Calculated properties

[WC] CdAlCrS4 (space group Imma): largest atomic spin magnetic moment = 2.798 Bohr magnetons, directional harmonic mean hole mass ⟨1/mh*⟩⁻¹ = 0.986 mₑ
[DFT (PBE)] Rb4VS4 (space group P-43m, no. 215): largest atomic spin magnetic moment = 0.957 Bohr magnetons
[LDA+U] Ti3MnO8 (space group P6_3mc, no. 186): largest atomic spin magnetic moment = 3.138 Bohr magnetons
[DFT (PBEsol)] HfGe2SiO8 (space group Cmmm), N substituting for O (next to 2 Ge and 1 Hf), 6.25% N (remark: doubtful): largest atomic spin magnetic moment = 0.481 Bohr magnetons
[PBE+U] MgCoO2 (100) (space group Pmn2_1, no. 31), 6.6-Å-thick slab (remark: not the ground state): largest atomic spin magnetic moment = 2.606 Bohr magnetons
[DFT (PBE)] Cd2GaTaP4 (space group Pmm2), Ge substituting for P (next to 2 Cd and 2 Ta), 1 in 16: largest atomic spin magnetic moment = 0.280 Bohr magnetons
[rSCAN] tolbachite (CuCl2) (space group C2/m), sheet, 1 layer: largest atomic spin magnetic moment = 0.549 Bohr magnetons
[DFT (PBE)] double perovskite LiLa2RuO6 (010), 11.6-Å-thick slab (remark: not the ground state): largest atomic spin magnetic moment = 1.457 Bohr magnetons
[DFT (PBE)] Rb2MoAgCl6 (space group Fm-3m, no. 225): largest atomic spin magnetic moment = 2.864 Bohr magnetons
[revPBE] ordered CrI2.5Cl0.5, two-dimensional (2D) nanosheet: largest atomic spin magnetic moment = 3.377 Bohr magnetons
[DFT (PBEsol)] TiCrBr2Cl4, two-dimensional (2D) nanosheet: largest atomic spin magnetic moment = 2.815 Bohr magnetons
[PBE+D3(BJ)] chromium(II) iodide (CrI2) (space group Cmc2_1, no. 36), two-dimensional (2D) nanosheet, 4L: largest atomic spin magnetic moment = 3.440 Bohr magnetons
[DFT (PBEsol)] germanium nitride (Ge3N4) (space group P31c, no. 159), neutral germanium vacancy defect (site 2 of 2), 28-atom host supercell (remark: doubtful): largest atomic spin magnetic moment = 0.660 Bohr magnetons
[vdW-DF] sodium hexafluorobismuthate (NaBiF6) (space group Fm-3m, no. 225), neutral sodium vacancy defect, 32-atom host supercell: largest atomic spin magnetic moment = 0.100 Bohr magnetons
[r2SCAN meta-GGA] normal spinel cobalt gallate: largest atomic spin magnetic moment = 2.564 Bohr magnetons
[DFT (PBEsol)] manganese sulfide (MnS) (space group R-3m, no. 166), neutral interstitial manganese, 28-atom host supercell (remark: doubtful: the result may have an error that comes from the set-up or the analysis): largest atomic spin magnetic moment = 3.816 Bohr magnetons